Simulation summary

r²SCAN, with a core hole gives orthorhombic ZnHf3N (#63) (element: Hf) a mean Hf 4f7/2 binding energy with a core hole of 14.18 eV and a range of the Hf 4f7/2 binding energies over the sites of 0.05 eV.